Formula; Case; Theory; Principal ¹⁴N hyperfine value (smallest in size) [MHz]; Principal ¹⁴N hyperfine value (middle in size) [MHz]; Principal ¹⁴N hyperfine value (largest in size) [MHz]; Core-polarization part of the isotropic ¹⁴N hyperfine coupling [MHz]
wurtzite AlN; point defect Li_{Al}, charge -1, spin 1/2, about C3v symmetry, nucleus: N with 3 Al at 1.82 to 1.85 Å and 1 Li at 1.95 Å, 3.34 Å from the atom with the most spin, mean of 3 alike; HSE; 0.88; 0.88; 6.36; -1.68